Calculated properties

rev-vdW-DF2//r²SCAN+rVV10 predicts that CoCp(CO)2 adsorbed on fluorinated bixbyite In2O3(111), with 3.4 bridging F per nm² (coverage 0.56 per nm², intact) (remark: not checked against measurements) has an adsorption energy (negative if bound) of -0.84 eV.

rev-vdW-DF2//r²SCAN+rVV10 predicts that SF6 on the hydroxylated (001) facet of monoclinic-phase HfO2 bearing 7.6 bridging OH nm⁻² (coverage 0.95 per nm², intact) (remark: not checked against measurements) has an adsorption energy (negative if bound) of -0.23 eV.

vdW-DF2 predicts that CHF3 on the bare platinum (111) surface (coverage 0.94 per nm², intact) (remark: the same calculation in r2SCAN+rVV10 missed its lab check) has an adsorption energy (negative if bound) of -0.20 eV.

RPBE//rev-vdW-DF2 gives HI on Ru(0001) precovered with C5HF6O2 (hfac) at 1.3 per nm² (1.59 nm² cell, hfac: hexafluoroacetylacetonate) (remark: the same calculation in rev-vdW-DF2 missed its lab check on clean surfaces) an adsorption energy E_ads (negative = bound) of -0.25 eV.